First-principles data

We ran HSE06 on CuAg2C3N3S3 (space group Cm) (+2.4% biaxial strain in the (001) plane) and found that its calculated band-gap energy is 3.2 eV.

We ran HISS on ZrV4W (space group F-43m) and found that its calculated band-gap energy is 0.0 eV.

When Sc3Bi2Se (space group Immm) (on the lattice of Sc3Sb2Se) is calculated with HSE06, the calculated band-gap energy is 0.0 eV.

When Rb₂Ca₂AsSb (space group No. 99) is calculated with M06, the calculated band-gap energy is 2.6 eV.